ScVTe2O8 (P21/c)
functional: r2SCAN+rVV10
electron mass within layers: 4.0 m_e
electron density of states mass: 3.0 m_e
effective density of conduction states at 300 K: 1.3e+20 per cm³
distance to the next conduction band: 0.00 eV
hole mass: 7.9 m_e
hole mass within layers: 9.5 m_e